DFT results

With SCAN, we obtain for TiSiO4 (P-3m1) (remark: doubtful: it includes the strain energy of another functional's geometry) a formation energy of -3.08 eV per atom.